First-principles data

Calculations on Al3PAs2 (C2) with LDA (remark: doubtful: it includes the strain energy of another functional's geometry) yield a formation enthalpy of -0.5 eV per atom.
Calculations on the Ag(Mg) defect in Mg-Y-Pt compound Mg2YPt9 (P4/mmm) (1-in-4 replacement) with PBEsol yield an average DOS within approximately ±0.4 eV of the Fermi level of 0.800 states/eV per atom.
Calculations on the Pd(Cu)⁰ defect (5-fold site) in lanthanum palladium copper arsenide (La2PdCu3As4) (P-4m2) (30-site supercell) with r²SCAN yield an average nearest-neighbor outward relaxation at the defect site of 0.057 Å and a largest host-atom relaxation distance of 0.065 Å.
With PBEsol, we obtain for the Cd(Cl)⁰ defect in thallium cadmium chromium chloride (TlCdCrCl6) (P312) (27-atom cell, μi = μi(pure element)) a formation energy E_f of 2.9 eV.
Calculations on the V(Ag)⁰ defect (site 5 of 5) in Ag-Ga-Sn compound Ag12GaSn3 (P4/mmm) (32-atom cell, μi = μi(pure element)) with PET-OMAD-S (machine-learned potential) yield a formation energy E_f of 0.5 eV.
Calculations on the (11-20) facet of Zr-Cu-Ga compound ZrCuGa (P-6m2) (6.2 Å slab) with r²SCAN+D3(BJ)-ATM yield an average DOS within approximately ±0.2 eV of the Fermi level of 0.698 states/eV per atom.
With r²SCAN, we obtain for the V(Ni)⁰ defect in Ta-Ni compound TaNi (P4/mmm) (32-site supercell) an average nearest-neighbor outward relaxation at the defect site of -0.005 Å and a largest host-atom relaxation distance of 0.119 Å.
Calculations on the Ga(In)⁰ defect in ordered In0.4Ga0.6As0.6Sb0.4 (I-4m2) (30-site supercell) with r²SCAN0 yield a calculated largest energy gap near the Fermi level of 1.021 eV and a calculated E_LUMO − E_HOMO of 1.021 eV.
Calculations on Ga8As5SeSb2 (P1) (small pair separation) with PBEsol (remark: doubtful: the reference from which the result counts may be unsound) yield an energy of the pair relative to the two isolated defects of 0.207 eV.
Calculations on the (100) facet of palladium zirconium arsenide (PdZrAs2) (P4/nmm) (7.7 Å slab) with PBEsol yield an E_surf of 1.4 J/m².
Calculations on the (11-20) facet of yttrium scandium selenide (YScSe2) (R3m) (5.7 Å slab) with r²SCAN+SOC yield a vacuum work function of 3.1 eV.
Calculations on ordered Al0.75In1.25O3 (Imm2) with r²SCAN yield an electron effective mass m* of 0.25 m₀.
Calculations on the S(Te)⁰ defect (next to 2 Ge and 1 Sn) in ordered Sn0.5Ge0.5S0.25Te0.75 (Pm) (32-site supercell) with r²SCAN+rVV10 yield an average nearest-neighbor outward relaxation at the defect site of -0.210 Å and a largest host-atom relaxation distance of 0.235 Å.
Calculations on a (001)-oriented film of Ti-Ni-Cu compound TiNiCu2 (film thickness ca. 10 Å, Miller indices {001} referred to the underlying tetragonal lattice) with SOGGA yield a vacuum work function of 4.7 eV.
Calculations on the Ta-Mo compound TaMo (P4/nmm) with r²SCAN+SOC yield a calculated band gap of 0.0 eV.
Calculations on the As(S)⁰ defect in LaAsS (Pnma) (48-site supercell) with AM05 yield a net μ_spin per cell of 1 Bohr magnetons and a maximum site-projected spin moment of 0.366 Bohr magnetons.
With PBEsol+DMFT, we obtain for strontium lanthanum nickel oxide (SrLaNiO4) (I4mm) a largest local d moment surviving at long times in the paramagnet of 0.601 Bohr magnetons and a maximum instantaneous local moment of a d shell of 1.366 Bohr magnetons.
Calculations on a (10-10)-oriented hexagonal cadmium telluride surface (7.9 Å slab) with PET-OMat-S (machine-learned potential) yield an E_surf of 0.2 J/m².
With rev-vdW-DF2, we obtain for Fe3Pt2Pd (P4/mmm) a magnetic moment per atom of 1.6 μ_B/atom.
With SCAN+rVV10, we obtain for the B(O) defect in Ti6CO2 (P-31m) (1-in-6 replacement) an average DOS within approximately ±0.4 eV of the Fermi level of 0.784 states/eV per atom.
Calculations on Zr2Ta4C5Si (Pm) with optB88-vdW yield an average DOS within approximately ±0.4 eV of the Fermi level of 0.313 states/eV per atom.
With AM05, we obtain for the As(O) defect in scheelite-type zirconium orthosilicate (1-in-16 replacement) (remark: doubtful) a calculated largest energy gap near the Fermi level of 1.127 eV. In the lab, undoped ZrSiO4 (phase not stated) shows a band gap of 6.5 eV.
Calculations on the V(Nb)⁰ defect in tungsten niobium sulfide (WNbS4) (P-6m2) (24-site supercell) with r²SCAN+rVV10 yield an average DOS within approximately ±0.4 eV of the Fermi level of 0.267 states/eV per atom.
Calculations on the V(Mo)⁰ defect in magnesium molybdenum silicide (MgMo2Si2) (P4/mbm) (30-atom cell, μi = μi(pure element)) with r²SCAN-L (remark: doubtful: it includes the strain energy of another functional's geometry) yield a formation energy E_f of 1.8 eV.
Calculations on a (010)-oriented Hg3S2Se surface (Cc) (6.3 Å slab) with HSE06 yield an EA of 4.4 eV.
Calculations on the (11-20) facet of cesium yttrium cadmium bromide (CsYCdBr6) (P312) (14.3 Å slab) with HSE06 yield a VBM depth below vacuum of 7.7 eV.
Calculations on sodium orthoantimonate (P4_122) with evGW0@PBEsol yield a calculated band gap of 5.0 eV.
With r²SCAN, we obtain for Hf2TiWNi2Si6 (Cm) a calculated band gap of 0.0 eV.
Calculations on the H(i)⁰ defect in Ti-Ga compound TiGa (P-1) (32-site supercell, μ_Ti at the Ti-rich limit) with PBEsol (remark: doubtful: it relaxed to a cell whose proportions differ from the given one's by over 8%) yield a formation energy E_f of -0.7 eV.
Calculations on Hf4Cu4Ge2Si2Bi3Sb (Fmm2) with PET-OMat-S (machine-learned potential) yield a polycrystalline shear wave velocity of 1.766 km/s and a Debye temperature derived from elastic moduli of 219.9 K.
With HISS, we obtain for the (111) facet of Rh-In compound RhIn2 (Fm-3m) (10.9 Å slab) (remark: doubtful) a vacuum work function of 4.1 eV.
With HSE06, we obtain for a neutral Ga interstitial in Zn2Cr3GaSe8 (R-3m) (28-atom cell) (remark: not the ground state; doubtful: the moment doesn't fit the electron count, so bands are partly filled on this k-mesh) a calculated E_LUMO − E_HOMO of 0.000 eV, a net μ_spin per cell of 18 Bohr magnetons and a maximum site-projected spin moment of 3.256 Bohr magnetons.